Computed values

According to DFT-r2SCAN, the N dopant at the O site of amorphous Ga-Zn-O with cation ratio Ga:Zn = 5:1 (at an O position whose bonds measured 1.81 and 1.92 Å to Ga and 2.02 Å to Zn before the defect was introduced) (remark: a learned potential made the glass; not checked against measurements, and a related check on crystals missed; one site in one model) has a transition level above valence band (+1/-1) of 0.99 eV.

According to ωB97M-V/SMD//B3LYP-D4 with no outer waters, the aqueous conversion of [TaO(C2H3O2)2(OH)2(H2O)]⁻ (distorted octahedral, singlet, ligand bound by 2 carboxyl O) to [Ta(C2H3O2)2(OH)4]⁻ (octahedral, singlet, ligand bound by 2 carboxyl O) (balanced by liquid water; ligand, in any protonation state: acetate) (remark: not checked against measurements) has a standard Gibbs energy change at 25 °C of -2.3 kJ/mol.

At the HISS level, phosphorus occupying an indium lattice site near the interface of Al$_2$O$_3$ on In-terminated InP(001) (3.0 Å into the InP from interface 1, the upper cation-terminated (001) face of InP against Al2O3, at a site bonded to 4 P, Fermi level at the VBM of InP, against black P and tetragonal In) (remark: one site in one model; includes a wider rearrangement of the stack; not converged with the cell's size; a hybrid's energy for a metal is a doubtful reference; not checked against measurements) shows a formation energy (charge 0) of 2.42 eV.

At the ωB97M-V//ωB97X-D3(BJ) level, the gas-phase dissociation Mo(CO)5(SMe2)⁻ (in loosely held pieces) → Mo(CO)4(SMe2)⁻ + CO (remark: not checked against measurements) shows a dissociation energy at 0 K of 1.01 eV.

At the HSE06 on r2SCAN geometries level, phosphorus on the carbon sublattice at the Si-core 90° Shockley partial dislocation in silicon carbide [F$\bar{4}$3m] (Burgers vector 1/6⟨112⟩, line along ⟨110⟩, glide plane (111), core structure: glide set, with the double-period reconstruction, one defect per 12.3 Å of line) (remark: the same calculation in r2SCAN missed its lab check in Si) shows a binding energy to the dislocation (positive if they attract, charge +1) of 1.58 eV.

At the DFT-HSE06 level, the point defect Ag$_\text{Zr}$ in monoclinic zirconia [P2$_1$/c] (charge 0, spin 1/2, about C1 symmetry, nucleus: O with 3 Zr at 2.08 to 2.18 Å, 2.7 Å from the atom with the most spin) (remark: a lower, rearranged state exists) shows a net p spin on the atom (in its PAW sphere) of 0.021 electrons.

At the DFT-PBEsol level, antipolar orthorhombic (Pbca) Hf0.5Zr0.5O2 with Si on 3.12% of the cation sites and Ce on 3.12% of the cation sites (stress-free, one quasi-random Hf15Zr15SiCeO64 cell) (remark: not checked against measurements) shows a computed band gap (counting any defect levels) of 2.10 eV.

At the RPBE//r2SCAN+rVV10 level, the ligand transfer Cl* + Hhfac → hfac* + HCl, which hands hfac to a top La atom (originally bonded to 8 Cl) on (10$\bar{1}$0) LaCl$_3$ (periodic surface cell, 1.96 nm² in area) (remark: r2SCAN+rVV10 missed its lab check on barriers) shows an activation barrier (from the adsorbed state) of 0.44 eV, a transition-state energy (relative to the separated reactants) of 0.70 eV, a reverse barrier (from the adsorbed products) of 0.29 eV and an overall barrier (largest rise from any state to a later one, desorption included) of 0.70 eV.